| formula | symmetry | theory | ΔEf [eV atom⁻¹] |
|---|---|---|---|
| monoclinic K2Li2PbO4 | C2/m | RPA@r²SCAN | -1.63 |
| Ca2Zn2SiAs | P-6m2 | DFT (PBEsol) | -0.56 |
| tetragonal Sc2TiGaC | P4/mmm | MACE-MPA-0 (machine-learned potential) | -0.64 |
| tetragonal HfCr2N | P4/nmm | DFT (PBEsol) | -0.83 |
| trigonal CsAu3S2 | P-3m1 | DFT (PBEsol) | -0.46 |
| CuRh2Pt | I-4m2 | r²SCAN+SOC | -0.05 |
| tetragonal Pt3Zn | P4/mmm | HSE06 hybrid DFT | -0.38 |
| AlGa2BSb3As | Pm | SevenNet-l3i5 (machine-learned potential) | 0.02 |
| LaRuBN | P4/nmm | r2SCAN meta-GGA | -1.03 |
| monoclinic AsSCl | P21/m | r²SCAN+D4 | -0.45 |
| tetragonal MgCuGa | I4mm | DFT-LDA | -0.10 |
| SrN3Br | P21/m | PET-MAD-S 1.6+D3(BJ) (machine-learned potential) | -1.03 |
| cubic LiTlC | F-43m | r2SCAN meta-GGA | 0.71 |
| rhombohedral Pb5SSe3Te | R3m | DFT (PBEsol) | -0.50 |
| tetragonal ZrIn2Si | I4/mmm | SCAN+rVV10 | -0.28 |
| monoclinic CuGaSeS | Cc | DFT-LDA | -0.55 |
| orthorhombic Mg2CdTi3Ru3Ir3 | Imm2 | AM05 | -0.39 |
| tetragonal Ba2Sr2Mg4Si3Ge | I4mm | DFT (PBEsol) | -0.46 |
| tetragonal Rh3NiAl4 | P4/mmm | HSE06 hybrid DFT | -1.19 |
| rhombohedral In6AlP6Sb | R3m | r2SCAN meta-GGA | -0.36 |
| orthorhombic HgZn2SeTe2 | Imm2 | DFT (PBEsol) | -0.37 |
| monoclinic Rb4RhO4 | C2/m | r2SCAN meta-GGA | -1.28 |
| rhombohedral ordered Hg0.5Zn0.5Te | R3m | DFT (PBEsol) | -0.25 |
| orthorhombic La2PtGe | Amm2 | r2SCAN meta-GGA | -1.10 |